GAM run on orthorhombic ScNiSn(100) slab (space group Pnma), 6.6 Å film (remark: doubtful: it includes the strain energy of another functional's geometry) finished: surface energy per unit area = 1.58 J m-2
r2SCAN+D3(BJ) run on Y2Cu2O5 (space group C2/m), (100) surface, 5.7 Å film finished: surface energy per unit area = 1.05 J m-2
PBEsol run on In4GaTe5 (space group Immm), (010) surface, 12.3 Å film finished: surface energy per unit area = 0.21 J m-2
WC run on MnP-type platinum monogermanide(110) slab, 7.8 Å film (remark: doubtful: it includes the strain energy of another functional's geometry) finished: surface energy per unit area = 1.52 J m-2
WC run on tetragonal InTe (indium(II) telluride) (space group I4/mcm), (101) surface, 10.8 Å film (remark: doubtful: it includes the strain energy of another functional's geometry) finished: surface energy per unit area = 0.46 J m-2
PBEsol run on tetragonal SrZn2Al2(100) slab (space group I4/mmm), 4.2 Å film finished: surface energy per unit area = 1.08 J m-2
r2SCAN run on monoclinic GaTaO4 (gallium orthotantalate) (space group C2/m), (100) surface, 6.0 Å film finished: surface energy per unit area = 1.92 J m-2
PET-OMAD-S (machine-learned potential) run on tetragonal Au4Cu4Sn(001) slab (space group I4/m), 6.5 Å film finished: surface energy per unit area = 1.09 J m-2
LDA run on monoclinic Y3Cu4Zn2(110) slab (space group C2/m), 11.6 Å film (remark: doubtful: it includes the strain energy of another functional's geometry) finished: surface energy per unit area = 1.48 J m-2
AM05 run on tetragonal Ba4Sr4Ca5(100) slab (space group I4/m), 22.2 Å film (remark: doubtful: it includes the strain energy of another functional's geometry) finished: surface energy per unit area = 0.58 J m-2
r2SCAN run on tetragonal HfAsP(100) slab (space group P4/nmm), 3.6 Å film finished: surface energy per unit area = 0.79 J m-2
PBEsol run on Cu2O (space group Cmcm), (100) surface, 7.4 Å film finished: surface energy per unit area = 0.35 J m-2